finite-field PBEsol gives those unreacted O-H bonds that were held in place (5 per cell) around the step O-H* + Hf(OEt)4 → O-Hf(OEt)3* + EtOH on α-cristobalite SiO2(101) surface with 4.9 single silanol groups per nm² (1.6 nm² cell) (remark: not checked against measurements; each bond is taken as a local mode) a combined infrared band strength of their stretches prior to the step, for polarisation normal to the surface of 35 km/mol. PBEsol on r2SCAN geometries predicts that Sb_Ru in ruthenium aluminide (RuAl) (Pm-3m) (remark: not checked against measurements; may not be converged with the cell's size) has a defect formation energy of dissolved Sb, chemical potentials fixed by bulk Sb and bulk Ru of 1.50 eV. r2SCAN with HSE06 band edges gives Cu_La in A-type lanthanum oxide (remark: less sure for a partly filled d or f shell; r2SCAN misplaces the host's 4f levels; the host's gap may be too narrow; this method missed its lab check) a charge-state transition level (+3/+2) referenced to the VBM of 0.79 eV, a charge-state transition level (+3/+2) under the CBM of 4.49 eV, a charge-state transition level (+2/0) referenced to the VBM of 1.12 eV, a charge-state transition level (+2/0) under the CBM of 4.17 eV, a charge-state transition level (0/-1) referenced to the VBM of 1.88 eV and a charge-state transition level (0/-1) under the CBM of 3.40 eV. HISS gives Ni_Zr in m-zirconia (net spin 1 μB at charge +1 and 2 μB at charge 0) (remark: the same atoms are lower as another defect; a lower electronic state was found; such values missed their lab check) a free-to-bound emission linewidth at 0 K (electron capture in charge state +1) of 0.66 eV. r2SCAN ΔSCF gives a Ga atom (neighbours O at 1.79, 1.83, 1.84 and 1.86 Å; nearest metal Ga at 2.71 Å; 2.2 Å from the defect) at an O vacancy (charge +2; the missing O was bonded to 1 In and 2 Ga; nearest metals Ga at 2.2 Å, Ga at 2.4 Å, Ga at 2.8 Å, Ga at 2.8 Å and In at 2.9 Å) in amorphous indium-gallium oxide (1:5 In:Ga) (remark: not checked against measurements; a learned potential made the glass; without the cell's charged background, about 0.2 eV higher per unit of positive charge) a Ga 2p core-level shift (CLS) from the mean Ga binding energy in the pristine film of 0.12 eV. rev-vdW-DF2//r2SCAN+rVV10 predicts that initially bare Cu2O(111), after replacing 4.8 O per nm² by 2 Cl each (1.24 nm² cell) (remark: a rebuilt layer, which a real surface needn't reach) has a vacuum level offset between the modified and unmodified surfaces (modified minus unmodified), referenced to the bulk-like region of the slab of 0.61 eV. r2SCAN gives a Zn atom (bonded to 4 O; 2.31 Å from the defect) at interstitial H (charge -1; as a hydroxyl; nearest metals Zn at 2.3 Å, Zn at 2.3 Å, Zn at 2.5 Å, Zn at 2.6 Å and Zn at 2.8 Å) in amorphous multicomponent oxide with In, Ga and Zn cations in a mole ratio of 2:1:3 (remark: not checked against measurements; a learned potential made the glass; metals trap two of the electrons, and in HSE06 such forms are almost never as stable as charge +1; includes a lasting rearrangement of the glass; without the cell's charged background, about 0.2 eV higher per unit of positive charge; with the core hole its sign may differ) a Zn 1s BE shift (initial state only) vs. mean Zn BE of the defect-free film of -0.10 eV and an initial-state contribution to the Zn 1s binding energy shift, referenced to the same atom with no defect present of -0.27 eV. r2SCAN predicts that an O vacancy with one H 2.2 Å away (charge 0; as H on metal; the missing O was bonded to 2 In and 1 Ga; the metals nearest to the vacant site are In at 1.7 Å, Ga at 1.9 Å, In at 2.9 Å, Zn at 3.2 Å and In at 3.4 Å) in amorphous multicomponent oxide with In, Ga and Zn cations in a mole ratio of 3:1:1 (remark: not checked against measurements; a learned potential made the glass; it may ionize in a larger cell; this form is never the stable one in HSE06) has an In, Ga and H hyperfine-induced ESR width (SD of the full spectrum about its centre) of 123.6 mT, a standard deviation of the full EPR spectrum due to In, Ga and H hyperfine splittings excluding the largest-contributing nucleus of 52.3 mT and a fractional spin participation ratio in a supercell of approximately 170 atoms of 0.061. r2SCAN predicts that off-center Cl_Re in Al6 Re1 (Cmcm) (remark: not checked against measurements; a lower pair with a displaced host atom isn't counted; may depend on the cell's size) has a defect formation energy relative to the lowest-energy Cl site at the Al-rich limit where a native defect becomes spontaneous of 0.00 eV, a defect formation energy relative to the lowest-energy Cl site at the Re-rich limit where a native defect becomes spontaneous of 2.02 eV and a defect formation energy relative to the lowest-energy Cl site, with chemical potentials halfway between their extremes of 0.68 eV. r2SCAN+rVV10 predicts that a single W adatom at a close-packed step on the Pt(100) surface (remark: this method missed its lab check on metal adatoms; the adatom is metastable, as it's lower once it enters or rearranges the surface; the program warned about an electronic state) has a ΔE_ads at the bottom of the step, from the free atom (negative for exothermic adsorption) of -8.055 eV. r2SCAN+rVV10 predicts that a surface W atom (bonded to H and 10 W, and to C of the adsorbate; level with the adsorbate-free surface's top heavy atom; one of 4 alike) beside the adsorbed product of the step AlMe2* → AlMe* + Me* (earlier: AlMe3 monomer dissociates at its bond to Me) on bare W(110) slab (coverage 0.88 per nm²) (remark: the product may have lower forms) has a bond distance R(W–H) of 2.22 Å, a shortest W–W bond length of 2.69 Å, a longest W–W bond of 3.17 Å and a distance from surface W to the bonded C atom of the adsorbate of 2.43 Å. HSE06-D3(BJ)//r2SCAN+rVV10 predicts that the etch step *GaCl + Cl2(g) → *GaCl-Cl + Cl (on 1 P), where Cl is shared with Ga (Cl2 splitting its Cl-Cl bond; once the site has reacted with 1 Cl2) on bare (110)-oriented GaP substrate (1.25 nm² cell) (remark: its k-points omit Γ, so the gap may be too wide; the molecule first splits at other atoms; the saddle covers only a later part of the step) has a computed energy gap Eg of the thin slab with its surface states at the transition state of 2.23 eV. HSE06 on r2SCAN geometries gives a Zn atom (bonded to 4 O; to 5 O without the defect; 2.52 Å from the defect) at an O vacancy (charge +2; the missing O was bonded to 2 Ga and 1 Zn; nearest metals Ga at 2.0 Å, Zn at 2.5 Å, Zn at 3.1 Å, Ga at 3.2 Å and Zn at 3.4 Å) in amorphous In-Ga-Zn oxide (In:Ga:Zn = 1:3:6) (remark: such values missed their lab check; a learned potential made the glass; includes a lasting rearrangement of the glass; the sign means little, as η is near 1) a nuclear quadrupole coupling constant C_Q of ⁶⁷Zn of -18.8 MHz. r2SCAN+rVV10//rev-vdW-DF2 predicts that the reaction Ru(CH2CHCH2)2(cod)* → Ru(CH2CHCH2)(CH2CCH2)(cod)* + H* on Ru(0001) precovered with 7.5 O per nm² (1.59 nm² cell, cod: 1,5-cyclooctadiene) (remark: the same calculation in rev-vdW-DF2 missed its lab check on clean surfaces' barriers) has a forward barrier Ea,fwd, referenced to the adsorbed reactant of 1.01 eV. r2SCAN gives MgZnO2 (Pmc21) with Ta on 6.25% of the Zn sites (1.3×10²¹ cm⁻³) (ordered alloy, periodic array of neutral dopants, at the undoped r2SCAN lattice, second-lowest competing form, site symmetry m) (remark: not checked against measurements) an energy relative to the preferred form with site symmetry m of 0.22 eV, an average Ta nearest-neighbor distance of 1.940 Å, a smallest interatomic separation between Ta and its nearest neighbors (NN) of 1.872 Å, a largest distance from Ta to a nearest neighbor of 2.003 Å and an off-centre displacement of tantalum of 0.13 Å. r2SCAN+rVV10//rev-vdW-DF2 predicts that atomic H adsorbed on Ir(211) precovered with 2.2 (MeCp) per nm² (1.82 nm² cell) (remark: the same calculation in rev-vdW-DF2 missed its lab check on clean surfaces; the clean surface's cell may differ in width) has a shift in adsorption energy vs. the clean surface (positive if weaker) of 0.24 eV.